Calculated properties

1. AuPd3Sb6Te2 (space group R-3): r2SCAN DOS(E_F) 0.46 per eV per atom
2. intermetallic Pd2AuZn3 (space group P4/mmm): r2SCAN incompressibility 150 GPa
3. HgV2(P2O7)2 (space group P-1): r2SCAN+U O 2p orbital occupancy per atom 5.0, centre of gravity of the occupied O 2p states with respect to the top of the valence band -4.85 eV
4. YNi2GaSi (space group P4/nmm): r2SCAN V_zz(Y) 3.74 ×10²¹ V/m², electric field gradient asymmetry η at the yttrium nucleus 0.00, V_zz(Ga) -3.53 ×10²¹ V/m², electric field gradient asymmetry η at the gallium nucleus 0.00, Ga quadrupolar coupling constant C_Q (absolute value) 14.6 MHz, highest pure quadrupole resonance frequency of gallium 7.30 MHz
5. intermetallic Sr3Pt7In2 (space group R-3m): r2SCAN absorption cross section per particle volume (C_abs/V) for a small sphere immersed in water, 400 to 700 nm 20 μm²/μm³, absorption cross section per particle volume (C_abs/V) for a small sphere immersed in water, 700 to 1350 nm 4.8 μm²/μm³
6. C12H10ClFN2O2 (space group P-1): r2SCAN+rVV10 mean Bader charge on carbon atoms 0.30 e, mean Bader charge on hydrogen atoms 0.24 e, mean Bader charge on oxygen atoms -1.25 e, mean Bader charge on nitrogen atoms -1.34 e, mean Bader charge on chlorine atoms -0.21 e, mean Bader charge on fluorine atoms -0.70 e
7. rubidium lithium protactinium telluride Rb2Li2PaTe4 (space group C2/m): r2SCAN+rVV10 shifted to the HSE06 gap refractive index (589 nm, 6° from c) 2.31, 589 nm index of refraction with vibration direction approximately normal to (100) 2.41, refractive index for 589 nm light polarised parallel to the b-axis 2.43
8. C12H19NO3 (space group P1): r2SCAN+rVV10 formation energy per atom -0.29 eV/atom